compound & space group & system & method & remark & result \\
\hline
W_Zr point defect in suspended monolayer 1T-ZrS$_{2}$ & - & - & DFT-HSE06 & such sites, shapes and spins missed their lab check & W Bader charge, charge state 0 1.74 e; M$_{tot}$ (spin only, q = -1) 3 μB; d$_{min}$(W–S) in charge state -1 2.51 Å; W Bader charge, charge state -1 1.54 e \\
ordered Hf$_{0.5}$Zr$_{0.5}$O$_{2}$ & P$\bar{1}$, triclinic & W$_\text{i}$ defect, chemically ordered alloy & DFT-r2SCAN & - & net atomic charge of W from Bader analysis, defect charge state +6 2.98 e; net atomic charge of W from Bader analysis, defect charge state +5 2.69 e; net atomic charge of W from Bader analysis, defect charge state +3 2.04 e; net atomic charge of W from Bader analysis, defect charge state +2 1.71 e; net atomic charge of W from Bader analysis, defect charge state +1 1.30 e; net atomic charge of W from Bader analysis, defect charge state 0 0.99 e \\
alpha-SnO & - & W$_\text{Sn}$ defect & r²SCAN+rVV10 & - & net atomic charge of W from Bader analysis, defect charge state +2 2.05 e \\
YAl3N4 & Cm & W on Al's site, an ordered alloy, on the 2a site with 4 N neighbours at a mean 1.96 Å & DFT-r2SCAN & this charge state isn't settled & net atomic charge of W from Bader analysis, defect charge state +1 1.78 e \\
monoclinic HfO2 & P21/c & W on Hf's site & DFT-r2SCAN & this charge state isn't settled & net atomic charge of W from Bader analysis, defect charge state -2 1.67 e \\
α-quartz GeO$_{2}$ & P3$_{1}$21, trigonal & W$_\text{i}$ defect & DFT-r2SCAN & the guest may have taken a host atom's site; this charge state isn't settled & net atomic charge of W from Bader analysis, defect charge state +6 3.11 e \\
rhombohedral LiNbO$_{3}$ & R3c, rhombohedral & W$_\text{Li}$ defect & DFT-r2SCAN & this charge state isn't settled & net atomic charge of W from Bader analysis, defect charge state +3 2.65 e; net atomic charge of W from Bader analysis, defect charge state +2 2.39 e; net atomic charge of W from Bader analysis, defect charge state +1 2.19 e \\
B-Ta$_{2}$O$_{5}$ & - & W$_\text{i}$ defect & DFT-r2SCAN & this charge state isn't settled & net atomic charge of W from Bader analysis, defect charge state +4 2.56 e \\
B$_{4}$C & Cm, monoclinic & W$_\text{i}$ defect & DFT-r2SCAN & - & net atomic charge of W from Bader analysis, defect charge state +2 1.20 e; net atomic charge of W from Bader analysis, defect charge state +1 1.16 e; net atomic charge of W from Bader analysis, defect charge state 0 0.99 e; net atomic charge of W from Bader analysis, defect charge state -1 1.01 e; net atomic charge of W from Bader analysis, defect charge state -2 0.85 e; net atomic charge of W from Bader analysis, defect charge state -3 1.10 e \\
Ta3N5 & Cmcm & W on Ta's site, on the 8f site with 6 N neighbours at a mean 2.09 Å & DFT-r2SCAN & - & net atomic charge of W from Bader analysis, defect charge state +1 2.68 e; net atomic charge of W from Bader analysis, defect charge state 0 2.53 e \\
ZnTe & - & W$_\text{i}$ defect & r²SCAN+rVV10 & this charge state isn't settled & net atomic charge of W from Bader analysis, defect charge state -2 0.37 e \\
hexagonal BN & - & W$_\text{B}$ defect & r²SCAN+rVV10 & - & net atomic charge of W from Bader analysis, defect charge state +2 2.27 e; net atomic charge of W from Bader analysis, defect charge state +1 2.00 e; net atomic charge of W from Bader analysis, defect charge state 0 1.79 e; net atomic charge of W from Bader analysis, defect charge state -1 1.62 e; net atomic charge of W from Bader analysis, defect charge state -2 1.40 e \\
Pb2ZrTiO6 & R3m & W on Pb's site, on the 3a site with 9 O neighbours at a mean 2.77 Å & DFT-r2SCAN & - & net atomic charge of W from Bader analysis, defect charge state +4 3.01 e; net atomic charge of W from Bader analysis, defect charge state +3 2.68 e; net atomic charge of W from Bader analysis, defect charge state +2 2.34 e; net atomic charge of W from Bader analysis, defect charge state 0 1.81 e; net atomic charge of W from Bader analysis, defect charge state -2 1.04 e; net atomic charge of W from Bader analysis, defect charge state -4 0.69 e \\
zinc-blende GaAs & F-43m & W on Ga's site & DFT-r2SCAN & this charge state isn't settled & net atomic charge of W from Bader analysis, defect charge state 0 0.87 e \\
ordered Ga$_{0.125}$Al$_{0.875}$N & Cm, monoclinic & W$_\text{i}$ defect, chemically ordered alloy & DFT-r2SCAN & this charge state isn't settled & net atomic charge of W from Bader analysis, defect charge state +3 1.38 e; net atomic charge of W from Bader analysis, defect charge state +2 0.81 e \\
AlSb & - & W$_\text{i}$ defect & r²SCAN+rVV10 & - & net atomic charge of W from Bader analysis, defect charge state +2 -0.20 e; net atomic charge of W from Bader analysis, defect charge state +1 -0.48 e; net atomic charge of W from Bader analysis, defect charge state 0 -0.76 e; net atomic charge of W from Bader analysis, defect charge state -1 -1.01 e \\
alpha-Al2O3 & R-3c & W on Al's site & DFT-r2SCAN & this charge state isn't settled & net atomic charge of W from Bader analysis, defect charge state +3 3.20 e; net atomic charge of W from Bader analysis, defect charge state +2 2.85 e; net atomic charge of W from Bader analysis, defect charge state +1 2.43 e; net atomic charge of W from Bader analysis, defect charge state 0 1.93 e; net atomic charge of W from Bader analysis, defect charge state -1 1.32 e; net atomic charge of W from Bader analysis, defect charge state -2 0.69 e \\
bixbyite In2O3 & Ia-3 & interstitial W & DFT-r2SCAN & this charge state isn't settled & net atomic charge of W from Bader analysis, defect charge state +6 3.04 e; net atomic charge of W from Bader analysis, defect charge state +5 2.71 e; net atomic charge of W from Bader analysis, defect charge state +4 2.44 e \\
zinc blende CdS & - & W$_\text{Cd}$ defect & DFT-r2SCAN & this charge state isn't settled & net atomic charge of W from Bader analysis, defect charge state +1 1.47 e \\
cubic SrTiO3 & Pm-3m & W on Sr's site & DFT-r2SCAN & - & net atomic charge of W from Bader analysis, defect charge state +4 3.10 e; net atomic charge of W from Bader analysis, defect charge state +2 2.36 e \\
GaSb & - & W$_\text{Ga}$ defect & r²SCAN+rVV10 & this charge state isn't settled & net atomic charge of W from Bader analysis, defect charge state 0 0.48 e; net atomic charge of W from Bader analysis, defect charge state -1 0.39 e \\
HfSiO4 & I41/amd & interstitial W & DFT-r2SCAN & - & net atomic charge of W from Bader analysis, defect charge state +6 3.09 e; net atomic charge of W from Bader analysis, defect charge state +5 2.71 e; net atomic charge of W from Bader analysis, defect charge state +3 1.93 e; net atomic charge of W from Bader analysis, defect charge state +2 1.55 e; net atomic charge of W from Bader analysis, defect charge state +1 1.14 e; net atomic charge of W from Bader analysis, defect charge state 0 0.59 e \\
3C-SiC & - & W$_\text{Si}$ defect & DFT-r2SCAN & - & net atomic charge of W from Bader analysis, defect charge state +2 2.00 e; net atomic charge of W from Bader analysis, defect charge state +1 1.81 e; net atomic charge of W from Bader analysis, defect charge state 0 1.58 e \\
FeSi-type RuSi & - & W$_\text{i}$ defect & DFT-r2SCAN & may be far off, from a poor partition & net atomic charge of W from Bader analysis, defect charge state +4 0.42 e; net atomic charge of W from Bader analysis, defect charge state +2 0.55 e \\
zinc blende BP & - & W$_\text{B}$ defect & DFT-r2SCAN & - & net atomic charge of W from Bader analysis, defect charge state +1 0.94 e; net atomic charge of W from Bader analysis, defect charge state 0 0.76 e; net atomic charge of W from Bader analysis, defect charge state -1 0.63 e \\
Al$_{7}$BN$_{8}$ & Cm, monoclinic & W$_\text{Al}$ defect, ordered alloy, Wyckoff position 4b, coordinated by 4 N at an average distance of 1.90 Å & DFT-r2SCAN & this charge state isn't settled & net atomic charge of W from Bader analysis, defect charge state 0 1.53 e; net atomic charge of W from Bader analysis, defect charge state -2 0.53 e \\
rutile (TiO$_{2}$) & - & W$_\text{i}$ defect & DFT-r2SCAN & this charge state isn't settled & net atomic charge of W from Bader analysis, defect charge state +1 1.92 e; net atomic charge of W from Bader analysis, defect charge state 0 1.76 e \\